{"compound": "POCl₃", "space_group": "No. 14", "method": "r²SCAN+D4", "net magnetization [Bohr magnetons per atom]": 0.0}
{"compound": "ZrTi₂O₂", "space_group": "No. 65", "method": "r2SCAN", "remark": "metallic, and in good metals electrons carry most of the heat", "Debye average elastic wave velocity (v_m) [km/s]": 4.99, "max. P-wave velocity V_P over all directions [km/s]": 8.23, "slowest speed of sound in any crystal direction [km/s]": 4.25, "polycrystalline specific acoustic impedance ρv_L [MRayl]": 46.1, "Cahill–Watson–Pohl κ_L,min at T = 300 K [W/m·K]": 1.35}
{"compound": "MnAs₂O₄", "space_group": "No. 135", "method": "r²SCAN+U", "E_form [eV per atom]": -1.6}
{"compound": "MnSCl", "space_group": "Pmmn", "method": "PBE", "calculated band gap E_g [eV]": 0.0}